Computed values

With PBEsol, we obtain for YGaIn4N6 [P-3m1] (remark: doubtful: the cell and its end members may not have kept one structure) an enthalpy of mixing ΔH_mix from the P-3m1 end members YIn₂N₃ and GaIn₂N₃ of 22.49 meV/atom.